First-principles data

Pt₉Ag₂Au₄ (P1̄, #2)
functional: SOGGA
remark: doubtful: it includes the strain energy of another functional's geometry
formation energy: 0.01 eV per atom